Q: What does harmonic transition-state theory on optB88-vdW//rev-vdW-DF2 give for the surface reaction Pt(CH3)3(a) → Pt(CH3)2(a) + CH3(a) over Si-terminated PtSi(011) (axes b < a < c) (remark: the same calculation in rev-vdW-DF2 missed its lab check on barriers; no saddle was found on the path)?
A: The log10 of the rate constant of the forward reaction in s⁻¹ at 200 °C is 13.0, the log10 of the rate constant of the forward reaction in s⁻¹ at 300 °C is 13.1 and the log10 of the rate constant of the forward reaction in s⁻¹ at 400 °C is 13.1.

Task: estimate the harmonic transition-state theory on r²SCAN+rVV10//rev-vdW-DF2 result for CH3C(O)NC* dissociation to CH2C(O)NC* + H* at the (111) surface of nickel (remark: the same calculation in rev-vdW-DF2 missed its lab check on barriers).
Answer: log10 of the rate constant of the forward reaction in s⁻¹ at 200 °C 0.0, log10 of the rate constant of the forward reaction in s⁻¹ at 300 °C 2.1, log10 of the rate constant of the forward reaction in s⁻¹ at 400 °C 3.5 and log10 of the reverse rate coefficient in s⁻¹ per surface site at 300 °C, for unit coverages of the reacting species 6.8

Task: estimate the harmonic transition-state theory on optB88-vdW//rev-vdW-DF2 result for the reaction Rh(acac)(cod)* + O* → Rh(cod)* + CH3C(O)2CHC(CH3)O* on Rh(111) (acac: acetylacetonate, cod: 1,5-cyclooctadiene) (remark: the same calculation in rev-vdW-DF2 missed its lab check on barriers; the saddle is only one stage's, and another may be higher; DFT didn't follow the whole path).
Answer: log10 of the forward rate coefficient in s⁻¹ per surface site at 200 °C, for unit coverages of the reactants 0.0, log10 of the forward rate coefficient in s⁻¹ per surface site at 300 °C, for unit coverages of the reactants 2.3, log10 of the forward rate coefficient in s⁻¹ per surface site at 400 °C, for unit coverages of the reactants 3.9 and log10 of the reverse rate coefficient in s⁻¹ per surface site at 300 °C, for unit coverages of the reacting species 8.9

Task: estimate the harmonic transition-state theory on rev-vdW-DF2 result for the reaction BO* → B* + O* on Al/Ni-terminated NiAl(110) (remark: this method missed its lab check on barriers; the barrier may be too low, as DFT didn't follow the whole path).
Answer: log10 of the rate constant of the forward reaction in s⁻¹ at 200 °C -2.6, log10 of the rate constant of the forward reaction in s⁻¹ at 300 °C 0.0, log10 of the rate constant of the forward reaction in s⁻¹ at 400 °C 1.8 and log10 of the reverse rate coefficient in s⁻¹ per surface site at 300 °C, for unit coverages of the reacting species 6.7

Task: estimate the harmonic transition-state theory on optB88-vdW//rev-vdW-DF2 result for the reaction MoF5* + SiH3* → MoF4* + SiH3F* on the Si-terminated tetragonal MoSi2(112) surface (remark: the same calculation in rev-vdW-DF2 missed its lab check on barriers; no saddle, as the path falls straight to the products; further bonds break past the saddle).
Answer: log10 of the forward rate coefficient in s⁻¹ per surface site at 200 °C, for unit coverages of the reactants 5.1, log10 of the forward rate coefficient in s⁻¹ per surface site at 300 °C, for unit coverages of the reactants 6.3, log10 of the forward rate coefficient in s⁻¹ per surface site at 400 °C, for unit coverages of the reactants 7.0 and log10 of the reverse rate coefficient in s⁻¹ per surface site at 300 °C, for unit coverages of the reacting species 6.9

Task: estimate the harmonic transition-state theory on RPBE//rev-vdW-DF2 result for the HI(a) → H(a) + I(a) dissociation step on the Co/Si-terminated CoSi(100) facet (remark: the saddle is mainly another motion than the bond's breaking).
Answer: log10 of the rate constant of the forward reaction in s⁻¹ at 200 °C 11.2, log10 of the rate constant of the forward reaction in s⁻¹ at 300 °C 11.4, log10 of the rate constant of the forward reaction in s⁻¹ at 400 °C 11.5, log10 of the reverse rate coefficient in s⁻¹ per surface site at 300 °C, for unit coverages of the reacting species 3.1 and log10 of the reaction probability per gas-surface collision at 300 °C -1.6

Q: What does harmonic transition-state theory on RPBE//rev-vdW-DF2 give for the breakup of surface-bound CH3NCH into an adsorbed CH3NC fragment and one hydrogen adatom on the scandium/silicon-terminated (010) face of ScSi (c the shortest axis, b the longest)?
A: The log10 of the rate constant of the forward reaction in s⁻¹ at 200 °C is 5.6, the log10 of the rate constant of the forward reaction in s⁻¹ at 300 °C is 6.9, the log10 of the rate constant of the forward reaction in s⁻¹ at 400 °C is 7.8 and the log10 of the reverse rate coefficient in s⁻¹ per surface site at 300 °C, for unit coverages of the reacting species is 5.6.

Q: What does harmonic transition-state theory on r²SCAN+rVV10//rev-vdW-DF2 give for H loss from N2H4* to give NH2NH* and H* on the N-terminated (10-11) facet of epsilon-TaN (remark: the same calculation in rev-vdW-DF2 missed its lab check on barriers)?
A: The log10 of the rate constant of the forward reaction in s⁻¹ at 200 °C is 9.2, the log10 of the rate constant of the forward reaction in s⁻¹ at 300 °C is 9.9, the log10 of the rate constant of the forward reaction in s⁻¹ at 400 °C is 10.4, the log10 of the reverse rate coefficient in s⁻¹ per surface site at 300 °C, for unit coverages of the reacting species is -4.4 and the log10 of the reaction probability per gas-surface collision at 300 °C is 0.0.

Task: estimate the harmonic transition-state theory on RPBE//rev-vdW-DF2 result for CHCHCH* → C2H2* + CH* on Ni/Si-terminated NiSi(111) with 13.0 Si/nm² preadsorbed (1.16 nm² cell).
Answer: log10 of the rate constant of the forward reaction in s⁻¹ at 200 °C -5.3, log10 of the rate constant of the forward reaction in s⁻¹ at 300 °C -2.1, log10 of the rate constant of the forward reaction in s⁻¹ at 400 °C 0.2 and log10 of the reverse rate coefficient in s⁻¹ per surface site at 300 °C, for unit coverages of the reacting species 1.9

Q: What does harmonic transition-state theory on RPBE//rev-vdW-DF2 give for the reaction TaBr2* → TaBr* + Br* on Si-terminated TaSi2(10-12)?
A: The log10 of the rate constant of the forward reaction in s⁻¹ at 200 °C is 10.3, the log10 of the rate constant of the forward reaction in s⁻¹ at 300 °C is 10.7, the log10 of the rate constant of the forward reaction in s⁻¹ at 400 °C is 10.9 and the log10 of the reverse rate coefficient in s⁻¹ per surface site at 300 °C, for unit coverages of the reacting species is 9.5.

Q: What does harmonic transition-state theory on r²SCAN+rVV10//rev-vdW-DF2 give for Ta–ligand bond scission in Ta(CH3C(CH2)(CH3)N)* forming Ta* and CH3C(CH2)(CH3)N* on Al3Ta(110) with Al termination (remark: the same calculation in rev-vdW-DF2 missed its lab check on barriers; the surface itself rearranges)?
A: The log10 of the rate constant of the forward reaction in s⁻¹ at 200 °C is -10.8, the log10 of the rate constant of the forward reaction in s⁻¹ at 300 °C is -6.7, the log10 of the rate constant of the forward reaction in s⁻¹ at 400 °C is -3.8 and the log10 of the reverse rate coefficient in s⁻¹ per surface site at 300 °C, for unit coverages of the reacting species is 3.8.

Task: estimate the harmonic transition-state theory on r²SCAN+rVV10//rev-vdW-DF2 result for the reaction C2H4* → CH2CH* + H* on Co/Si-terminated CoSi2(110) (remark: the same calculation in rev-vdW-DF2 missed its lab check on barriers).
Answer: log10 of the rate constant of the forward reaction in s⁻¹ at 200 °C 4.6, log10 of the rate constant of the forward reaction in s⁻¹ at 300 °C 6.0, log10 of the rate constant of the forward reaction in s⁻¹ at 400 °C 7.0, log10 of the reverse rate coefficient in s⁻¹ per surface site at 300 °C, for unit coverages of the reacting species 6.7 and log10 of the reaction probability per gas-surface collision at 300 °C 0.0

Task: estimate the harmonic transition-state theory on rev-vdW-DF2 result for the reaction Mo(NH2)F* → Mo(NH2)* + F* on Mo/N-terminated β-Mo2N(001) (remark: this method missed its lab check on barriers; the program warned about an electronic state).
Answer: log10 of the rate constant of the forward reaction in s⁻¹ at 200 °C 1.6, log10 of the rate constant of the forward reaction in s⁻¹ at 300 °C 3.6, log10 of the rate constant of the forward reaction in s⁻¹ at 400 °C 5.0 and log10 of the reverse rate coefficient in s⁻¹ per surface site at 300 °C, for unit coverages of the reacting species 10.0

Q: What does harmonic transition-state theory on rev-vdW-DF2 give for the reaction AlF3* → AlF2* + F* on Al-terminated Al3Ti(110) (remark: this method missed its lab check on barriers)?
A: The log10 of the rate constant of the forward reaction in s⁻¹ at 200 °C is 6.1, the log10 of the rate constant of the forward reaction in s⁻¹ at 300 °C is 7.4, the log10 of the rate constant of the forward reaction in s⁻¹ at 400 °C is 8.2, the log10 of the reverse rate coefficient in s⁻¹ per surface site at 300 °C, for unit coverages of the reacting species is 11.4 and the log10 of the reaction probability per gas-surface collision at 300 °C is 0.0.

Task: estimate the harmonic transition-state theory on optB88-vdW//rev-vdW-DF2 result for CCHCHCHC(C)CHC* → CCHC(C)CHCHCC* + H* on Ru(0001) precovered with 3.9 CO/nm² (1.02 nm² cell) (remark: the same calculation in rev-vdW-DF2 missed its lab check on clean surfaces' barriers; the barrier may be too high, as the path starts above the reactants' lowest state).
Answer: log10 of the rate constant of the forward reaction in s⁻¹ at 200 °C -2.5, log10 of the rate constant of the forward reaction in s⁻¹ at 300 °C 0.3, log10 of the rate constant of the forward reaction in s⁻¹ at 400 °C 2.3 and log10 of the reverse rate coefficient in s⁻¹ per surface site at 300 °C, for unit coverages of the reacting species 4.1

Task: estimate the harmonic transition-state theory on rev-vdW-DF2 result for the reaction WCp2* + O* → W(Cp)* + cyclo[CH(O)CHCHCHCH]* on W(110) (remark: this method missed its lab check on barriers; the saddle is only one stage's, and another may be higher; DFT didn't follow the whole path).
Answer: log10 of the forward rate coefficient in s⁻¹ per surface site at 200 °C, for unit coverages of the reactants -12.5, log10 of the forward rate coefficient in s⁻¹ per surface site at 300 °C, for unit coverages of the reactants -8.1, log10 of the forward rate coefficient in s⁻¹ per surface site at 400 °C, for unit coverages of the reactants -5.0 and log10 of the reverse rate coefficient in s⁻¹ per surface site at 300 °C, for unit coverages of the reacting species 7.1

Q: What does harmonic transition-state theory on RPBE//rev-vdW-DF2 give for the reaction Ti(HI)NI2* → TiNI2* + HI* on N/Ti-terminated TiN(100) (remark: a bond is so stretched that an adsorbate may be little more than its pieces)?
A: The log10 of the rate constant of the forward reaction in s⁻¹ at 200 °C is 10.3, the log10 of the rate constant of the forward reaction in s⁻¹ at 300 °C is 10.6 and the log10 of the rate constant of the forward reaction in s⁻¹ at 400 °C is 10.9.

Q: What does harmonic transition-state theory on rev-vdW-DF2 give for the reaction Mo((CH3)3CN)2* → Mo(CH3C(CH2)(CH3)N)((CH3)3CN)* + H* on Si-terminated Mo3Si(110) (remark: this method missed its lab check on barriers)?
A: The log10 of the rate constant of the forward reaction in s⁻¹ at 200 °C is 3.2, the log10 of the rate constant of the forward reaction in s⁻¹ at 300 °C is 4.8, the log10 of the rate constant of the forward reaction in s⁻¹ at 400 °C is 6.0 and the log10 of the reverse rate coefficient in s⁻¹ per surface site at 300 °C, for unit coverages of the reacting species is 8.9.

Q: What does harmonic transition-state theory on rev-vdW-DF2 give for the reaction NH3* + Cl* → NH2* + HCl* on Al-terminated RuAl(100) (remark: this method missed its lab check on barriers; a lower minimum lies just before the saddle)?
A: The log10 of the forward rate coefficient in s⁻¹ per surface site at 200 °C, for unit coverages of the reactants is -3.8, the log10 of the forward rate coefficient in s⁻¹ per surface site at 300 °C, for unit coverages of the reactants is -1.0 and the log10 of the forward rate coefficient in s⁻¹ per surface site at 400 °C, for unit coverages of the reactants is 1.0.

Q: What does harmonic transition-state theory on RPBE//rev-vdW-DF2 give for *Al(N(CH3)2)3 + *CuCl → *Al(N(CH3)2)3Cl + *Cu over θ-CuAl2(001) (Al-terminated) (remark: the surface itself rearranges)?
A: The log10 of the forward rate coefficient in s⁻¹ per surface site at 200 °C, for unit coverages of the reactants is 1.2, the log10 of the forward rate coefficient in s⁻¹ per surface site at 300 °C, for unit coverages of the reactants is 3.0, the log10 of the forward rate coefficient in s⁻¹ per surface site at 400 °C, for unit coverages of the reactants is 4.3 and the log10 of the reverse rate coefficient in s⁻¹ per surface site at 300 °C, for unit coverages of the reacting species is 6.6.

Task: estimate the harmonic transition-state theory on rev-vdW-DF2 result for the elementary step Si2H6* + F* → SiH3SiH2* + HF* on Mo(111) (remark: this method missed its lab check on barriers; the path may rise further; only an estimate, as no saddle converged; further bonds break past the saddle).
Answer: log10 of the forward rate coefficient in s⁻¹ per surface site at 200 °C, for unit coverages of the reactants 11.3, log10 of the forward rate coefficient in s⁻¹ per surface site at 300 °C, for unit coverages of the reactants 11.4, log10 of the forward rate coefficient in s⁻¹ per surface site at 400 °C, for unit coverages of the reactants 11.5 and log10 of the reverse rate coefficient in s⁻¹ per surface site at 300 °C, for unit coverages of the reacting species 10.8

Task: estimate the harmonic transition-state theory on rev-vdW-DF2 result for the PH* → H* + P* step on Si-terminated RhSi(011), a MnP-type structure indexed with b < a < c (remark: this method missed its lab check on barriers).
Answer: log10 of the rate constant of the forward reaction in s⁻¹ at 200 °C 8.5, log10 of the rate constant of the forward reaction in s⁻¹ at 300 °C 9.3, log10 of the rate constant of the forward reaction in s⁻¹ at 400 °C 9.9 and log10 of the reverse rate coefficient in s⁻¹ per surface site at 300 °C, for unit coverages of the reacting species 7.9

Q: What does harmonic transition-state theory on RPBE//rev-vdW-DF2 give for the reaction CH2CHC(O)CHCCC* → CH2CC(O)CHCCC* + H* on Ir(211) (remark: the barrier may be far too high, as the path may not begin at the reactant's lowest pose)?
A: The log10 of the rate constant of the forward reaction in s⁻¹ at 200 °C is 8.7, the log10 of the rate constant of the forward reaction in s⁻¹ at 300 °C is 9.6, the log10 of the rate constant of the forward reaction in s⁻¹ at 400 °C is 10.2 and the log10 of the reverse rate coefficient in s⁻¹ per surface site at 300 °C, for unit coverages of the reacting species is 6.8.

Task: estimate the harmonic transition-state theory on rev-vdW-DF2 result for the SiICH2CHCH2* → CH2CHCH2* + SiI* reaction on nickel-terminated δ-Ni2Si(100) (axes b < a < c) (remark: this method missed its lab check on barriers; the saddle has no imaginary mode on a rigid slab; an earlier saddle may be higher).
Answer: log10 of the rate constant of the forward reaction in s⁻¹ at 200 °C 5.9, log10 of the rate constant of the forward reaction in s⁻¹ at 300 °C 7.2 and log10 of the rate constant of the forward reaction in s⁻¹ at 400 °C 8.1